Calculations on rhombohedral ScAlIn2O6 (R3) (uniaxial strain ε = -3% along [0001]) with PET-OMAD-S (machine-learned potential) yield a mean atomic volume of 11 Å³ per atom.

With r²SCAN, we obtain for monoclinic InGaO3 (Cm) (uniaxial strain ε = +2% along [010]) an orientationally averaged effective hole mass (harmonic average) of 1.813 m_e.